Computed values

compound; space group; system; theory; remark; result
orthorhombic GeSi3O8; Fmm2; at a pressure of 12 GPa; vdW-DF-cx; doubtful; hole mass (harmonic mean over directions) 1.918 m_e
monoclinic In2ScGa2AlN6; Cm; uniaxial [001] strain of +0.5%; DFT (PBEsol); -; "hole mass (harmonic mean over directions) 1.158 m_e; energy relative to the unstrained cell 0.174 meV/atom; uniaxial stress, positive in tension 0.908 GPa"
triclinic SnGeSi2O8; P1; -; GLLB-SC; doubtful; hole mass (harmonic mean over directions) 3.265 m_e
cubic Na3SrYSe4; P-43m; -; DFT (PBE); -; hole mass (harmonic mean over directions) 1.241 m_e